Simulation summary

P63/mmc V2AlC(0001) on P212121 BaGeO3(001) | r2SCAN+rVV10 with HSE06 band edges (remark: this method failed a lab check: a barrier's change between two metals on one substrate) | electron barrier: 1.14 eV | hole barrier: 4.37 eV
Lu(10-10) (P63/mmc)/Y3GaO6(110) (Cmc21) contact | r2SCAN+rVV10 with HSE06 band edges (remark: this method failed a lab check: a barrier's change between two metals on one substrate) | electron barrier: 1.02 eV | hole barrier: 4.42 eV
Ni3Sn4(001) (C2/m)/PbTiO3(100) (Pm-3m) contact | r2SCAN+rVV10 with HSE06 band edges (remark: this method failed a lab check: a barrier's change between two metals on one substrate) | electron barrier: 0.258 eV | hole barrier: 2.45 eV
Pt(111) (Fm-3m)/CdSnP2(110) (I-42d) contact | r2SCAN+rVV10 with HSE06 band edges (remark: this method failed a lab check: a barrier's change between two metals on one substrate) | electron barrier: 0.245 eV | hole barrier: 0.954 eV
Pt(111) (Fm-3m)/SiO2(101) (P41212) contact | r2SCAN+rVV10 with HSE06 band edges (remark: this method failed a lab check: a barrier's change between two metals on one substrate) | electron barrier: 3.85 eV | hole barrier: 3.70 eV [experimental value: Pt on SiO2 (amorphous): Schottky barrier for electrons = 4.5 eV (film, metal-SiO2-Si(100) tunnel diodes, oxide 2-4 nm, mean value, C-V curves)]
RuAl(100) (Pm-3m)/PbCl2(001) (Pnma) contact, coincidence cell 4 | r2SCAN+rVV10 with HSE06 band edges (remark: this method failed a lab check: a barrier's change between two metals on one substrate) | electron barrier: 1.18 eV | hole barrier: 3.07 eV
Pm-3m ScPt3(100) on Fm-3m RbBr(100), fit 3 | r2SCAN+rVV10 with HSE06 band edges (remark: this method failed a lab check: a barrier's change between two metals on one substrate) | electron barrier: 2.36 eV | hole barrier: 3.00 eV
W(100) (Im-3m)/Bi4Si3O12(100) (I-43d) contact | r2SCAN+rVV10 with HSE06 band edges (remark: this method failed a lab check: a barrier's change between two metals on one substrate) | electron barrier: 2.19 eV | hole barrier: 2.65 eV
monolayer SnS on IrO2(110) | r2SCAN+rVV10 with HSE06 band edges (remark: the sheet didn't stay whole; this method failed a lab check: a barrier's change between two contacts, against spectra) | electron barrier: 1.10 eV | hole barrier: 1.04 eV
P63/mmc Zr(10-10) on P42/nmc HfO2(001) | r2SCAN+rVV10 with HSE06 band edges (remark: this method failed a lab check: a barrier's change between two metals on one substrate) | electron barrier: 1.47 eV | hole barrier: 4.83 eV
Fd-3m YNi2(100) on P63mc GaN(10-10) | r2SCAN+rVV10 with HSE06 band edges (remark: this method failed a lab check: a barrier's change between two metals on one substrate) | electron barrier: 0.988 eV | hole barrier: 2.21 eV
R3m NiS(02-21) on I4/mmm Ba2ZrS4(001) | r2SCAN+rVV10 with HSE06 band edges (remark: this method failed a lab check: a barrier's change between two metals on one substrate) | electron barrier: 0.0645 eV | hole barrier: 1.30 eV
HfN(100) (Fm-3m)/Sr2NI(10-11) (R-3m) contact | r2SCAN+rVV10 with HSE06 band edges (remark: this method failed a lab check: a barrier's change between two metals on one substrate) | electron barrier: 1.20 eV | hole barrier: 1.60 eV
RhSi(100) (P213)/YTaO4(11-1) (P2/c) contact | r2SCAN+rVV10 with HSE06 band edges (remark: this method failed a lab check: a barrier's change between two metals on one substrate) | electron barrier: 1.64 eV | hole barrier: 3.99 eV
Al(110) (Fm-3m)/TlAsS2(001) (P21/c) contact | r2SCAN+rVV10 with HSE06 band edges (remark: this method failed a lab check: a barrier's change between two metals on one substrate) | electron barrier: 0.969 eV | hole barrier: 1.19 eV
Bi(0001) on a SnO2(100) substrate | r2SCAN+rVV10 with HSE06 band edges | electron barrier: -0.610 eV
monolayer SnS2 supported on RuO2(110) | r2SCAN+rVV10 with HSE06 band edges (remark: this method failed a lab check: a barrier's change between two contacts, against spectra) | electron barrier: 0.641 eV | hole barrier: 1.82 eV
NiAs–InP(001) interface | r2SCAN with HSE06 band edges (remark: this method failed a lab check: a barrier's change between two contacts on one III–V crystal; this method failed a lab check: a barrier's change between two nitrides or other such compounds on Si or Ge) | electron barrier: 0.323 eV | hole barrier: 1.01 eV
Nb3Te4(10-10) (P63/m)/NdN(100) (Fm-3m) contact | r2SCAN+rVV10 with HSE06 band edges (remark: this method failed a lab check: a barrier's change between two metals on one substrate; 4f levels left out) | electron barrier: -0.445 eV | hole barrier: 0.940 eV
VH2(110) (Fm-3m)/AgYTe2(100) (P-421m) contact | r2SCAN+rVV10 with HSE06 band edges (remark: this method failed a lab check: a barrier's change between two metals on one substrate) | electron barrier: 0.970 eV | hole barrier: 0.467 eV
ScRh3(110) (Pm-3m)/AlInP2(100) (P-4m2) [zincblende (110)] contact | r2SCAN+rVV10 with HSE06 band edges (remark: this method failed a lab check: a barrier's change between two metals on one substrate) | electron barrier: 1.36 eV | hole barrier: 0.827 eV
Fm-3m Ag(111) on P-3m1 MgO2H2(0001) | r2SCAN+rVV10 with HSE06 band edges (remark: this method failed a lab check: a barrier's change between two metals on one substrate) | electron barrier: 4.80 eV | hole barrier: 1.75 eV
CrB(010) (Cmcm)/Sr3Ti2O7(001) (I4/mmm) contact | r2SCAN+rVV10 with HSE06 band edges (remark: this method failed a lab check: a barrier's change between two metals on one substrate) | electron barrier: 0.267 eV | hole barrier: 3.19 eV
NdSe(100) (Fm-3m)/AlSb(110) (F-43m) contact | r2SCAN+rVV10 with HSE06 band edges (remark: this method failed a lab check: a barrier's change between two metals on one substrate; 4f levels left out) | electron barrier: 1.15 eV | hole barrier: 0.402 eV
Ag(110) (Fm-3m)/NdScO3(001) (Pnma) contact | r2SCAN+rVV10 with HSE06 band edges (remark: this method failed a lab check: a barrier's change between two metals on one substrate; 4f levels left out) | electron barrier: 3.42 eV | hole barrier: 2.70 eV
Dy(10-10) (P63/mmc)/BaTe(100) (Fm-3m) contact | r2SCAN+rVV10 with HSE06 band edges (remark: this method failed a lab check: a barrier's change between two metals on one substrate; 4f levels left out) | electron barrier: 0.0397 eV | hole barrier: 2.00 eV
Re(10-11) (P63/mmc)/Mg4Nb2O9(0001) (P-3c1) contact | r2SCAN+rVV10 with HSE06 band edges (remark: this method failed a lab check: a barrier's change between two metals on one substrate) | electron barrier: 1.11 eV | hole barrier: 4.14 eV
Pm-3m NbRh3(110) on Fd-3m La2Zr2O7(110) | r2SCAN+rVV10 with HSE06 band edges (remark: this method failed a lab check: a barrier's change between two metals on one substrate) | electron barrier: 1.65 eV | hole barrier: 3.90 eV
Fm-3m Au(111) on R3m InGaZnO4(11-20) | r2SCAN+rVV10 with HSE06 band edges (remark: this method failed a lab check: a barrier's change between two metals on one substrate) | electron barrier: 1.01 eV | hole barrier: 1.98 eV
Pm-3m SrHg(110) on F-43m BAs(110) | r2SCAN+rVV10 with HSE06 band edges (remark: this method failed a lab check: a barrier's change between two metals on one substrate) | electron barrier: 1.43 eV | hole barrier: 0.321 eV
Zr3O(10-11) (R-3c)/Ba2OTe(001) (P4/nmm) contact | r2SCAN+rVV10 with HSE06 band edges (remark: this method failed a lab check: a barrier's change between two metals on one substrate) | electron barrier: 0.0722 eV | hole barrier: 2.34 eV
Cd on ZnTe(001) | r2SCAN with HSE06 band edges (remark: this method failed a lab check: a barrier's change between two contacts on one III–V crystal; this method failed a lab check: a barrier's change between two nitrides or other such compounds on Si or Ge) | electron barrier: 1.15 eV | hole barrier: 0.810 eV